## MAX-phase GaTi2C, neutral gallium monovacancy (V_Ga), 32-atom simulation cell, with respect to the elemental phases
SevenNet-0 (machine-learned potential) results
defect formation enthalpy ΔHf: 1.94 eV

## Si3Ge2Sn in Imm2, neutral Si vacancy (site 3 of 3), 30-atom cell, from the pure elements
r²SCAN results
remark: doubtful: it includes the strain energy of another functional's geometry
defect formation enthalpy ΔHf: 1.29 eV

## ordered LiTa0.5Nb0.5O3 in R3, rhombohedral, neutral antisite niobium on the tantalum sublattice (Nb_Ta), 40-atom simulation cell, with respect to the elemental phases
SevenNet-0 (machine-learned potential) results
defect formation enthalpy ΔHf: 1.17 eV

## beta-potassium bismuth disulfide, neutral sulfur monovacancy (V_S), 28-atom simulation cell, with respect to the elemental phases
r2SCAN+D4 results
defect formation enthalpy ΔHf: 2.61 eV

## AuAgTe4 in P2/c, neutral Ag-on-Au antisite, 24-atom cell, from the pure elements
r²SCAN results
remark: doubtful: it includes the strain energy of another functional's geometry
defect formation enthalpy ΔHf: 0.43 eV

## CdMg4S5 in Cm, neutral S vacancy (site 4 of 5), 30-atom cell, from the pure elements
GGA-PBEsol results
defect formation enthalpy ΔHf: 3.53 eV

## CdI2-type iron diiodide, neutral iodine monovacancy (V_I), 24-atom host supercell, I-rich regime
rev-vdW-DF2 results
defect formation enthalpy ΔHf: 1.32 eV

## ordered CdS0.75Se0.25 in P3m1, trigonal, neutral sulfur monovacancy (V_S) (site 1 of 3), 32-atom simulation cell, with respect to the elemental phases
MACE-MPA-0 (machine-learned potential) results
defect formation enthalpy ΔHf: 2.58 eV

## ordered Cd0.75Zn0.25S0.5Te0.5 in Cmm2, orthorhombic, neutral antisite cadmium on the tellurium sublattice (Cd_Te), 32-atom simulation cell, with respect to the elemental phases
r²SCAN results
defect formation enthalpy ΔHf: 2.19 eV

## ordered Hf0.75Zr0.25O2 in Pmm2, orthorhombic, neutral oxygen monovacancy (V_O) (site 6 of 6), 24-atom simulation cell, with respect to the elemental phases
GGA-PBE results
defect formation enthalpy ΔHf: 6.03 eV

## ordered Cd0.5Zn0.5In2O4 in F-43m, cubic, neutral indium monovacancy (V_In), 28-atom simulation cell, with respect to the elemental phases
GGA-PBEsol results
defect formation enthalpy ΔHf: 8.50 eV

## ordered W0.5Mo0.5Se1.5Te0.5 in P3m1, trigonal, neutral antisite selenium on the tellurium sublattice (Se_Te), 24-atom simulation cell, with respect to the elemental phases
GGA-PBE results
remark: doubtful: it includes the strain energy of another functional's geometry
defect formation enthalpy ΔHf: -1.09 eV